| compound | system | method | result |
|---|---|---|---|
| TS2 (Si–O hydrolysis assisted by HF, SiO2 model cluster Si(OSiH3)3-OH, aqueous phase) | 3 further explicit waters, etchant at 1 mol/L, associative path; at this point: Si-O breaks | ωB97M-V/SMD//B3LYP-D4 | Si-O Wiberg bond order (bond to the leaving group) 0.24; intrinsic atomic orbital charge on the central Si 1.89 e; intrinsic atomic orbital charge on the leaving O -0.72 e |
| first intermediate in the aqueous cleavage of the Si-O bond of Si(CH3)(OH)2-OSi(OH)3 (a cluster model of a low-k organosilicate) by HF with HCl | 3 further explicit waters, etchant at 1 mol/L, its parts already together, associative path; at this point: adduct | ωB97M-V/SMD//B3LYP-D4 | Si-O Wiberg bond order (bond to the leaving group) 0.68; intrinsic atomic orbital charge on the central Si 1.83 e; intrinsic atomic orbital charge on the leaving O -1.01 e; Si-F Wiberg bond order (new bond) 0.46 |
| TS3, acid (H3O⁺) hydrolysis of the Si-O bond of Si(OH)2F-OSi(OH)3 (SiO2 cluster), aq. | 1 further explicit water, etchant at 1 mol/L, associative path; at this point: H transfer | ωB97M-V/SMD//B3LYP-D4 | Si-O Wiberg bond order (bond to the leaving group) 0.33; intrinsic atomic orbital charge on the central Si 1.97 e; intrinsic atomic orbital charge on the leaving O -0.83 e |
| third intermediate in the aqueous cleavage of the Si-O bond of SiF3-OAl(OH)3⁻ (a cluster model of a silicate of Al) by water | 3 further explicit waters, in pure water, associative path; at this point: adduct | ωB97M-V/SMD//B3LYP-D4 | Si-O Wiberg bond order (bond to the leaving group) 0.58; intrinsic atomic orbital charge on the central Si 2.02 e; intrinsic atomic orbital charge on the leaving O -0.88 e |
| fourth intermediate in the aqueous cleavage of the Si-O bond of SiF3-OHf(OH)3 (a cluster model of a silicate of Hf) by water (helped by H3PO4) | 3 further explicit waters, etchant at 1 mol/L, associative path; at this point: adduct | ωB97M-V/SMD//B3LYP-D4 | Si-O Wiberg bond order (bond to the leaving group) 0.42; intrinsic atomic orbital charge on the central Si 1.94 e; intrinsic atomic orbital charge on the leaving O -0.79 e |
| TS2 structure on the Si–O cleavage pathway of Si(OH)2F-OSi(OH)3 (a molecular model of SiO2) reacting with H3PO4 in water | 1 further explicit water, etchant at 1 mol/L, associative path; at this point: H transfer | ωB97M-V/SMD//B3LYP-D4 | Si-O Wiberg bond order (bond to the leaving group) 0.40; intrinsic atomic orbital charge on the central Si 1.94 e; intrinsic atomic orbital charge on the leaving O -0.92 e |
| the third transition state in the aqueous cleavage of the Si-O bond of Si(OSiH3)(OH)2-OSiH3 (a cluster model of SiO2) by H3PO4 | 6 further explicit waters, etchant at 1 mol/L, associative path; at this point: Si-O breaks | ωB97M-V/SMD//B3LYP-D4 | Si-O Wiberg bond order (bond to the leaving group) 0.18; intrinsic atomic orbital charge on the central Si 1.90 e; intrinsic atomic orbital charge on the leaving O -0.87 e |
| first transition state in the aqueous cleavage of the Si-O bond of Si(OH)F2-OSi(OH)3 (a cluster model of SiO2) by HF with HCl | 3 further explicit waters, etchant at 1 mol/L, its parts already together, associative path; at this point: Si-F forms | ωB97M-V/SMD//B3LYP-D4 | Si-O Wiberg bond order (bond to the leaving group) 0.72; intrinsic atomic orbital charge on the central Si 2.05 e; intrinsic atomic orbital charge on the leaving O -1.02 e; Si-F Wiberg bond order (forming bond) 0.19 |